| crystal | theory | remark | log10 of the forward rate constant in s⁻¹ (200 °C, per site at unit coverages) | log10 of the forward rate constant in s⁻¹ (300 °C, per site at unit coverages) | log10 of the forward rate constant in s⁻¹ (400 °C, per site at unit coverages) | log10 of the backward rate constant in s⁻¹ (300 °C, per site at unit coverages) |
|---|---|---|---|---|---|---|
| surface reaction AlH(CH3)2(ads) + NiCl2(ads) → AlH(CH3)2Cl(ads) + NiCl(ads) on Al-terminated Ni2Al3(10-11) | harmonic transition-state theory on r2SCAN+rVV10//rev-vdW-DF2 | the same calculation in rev-vdW-DF2 missed its lab check on barriers | 8.5 | 9.1 | 9.6 | 9.1 |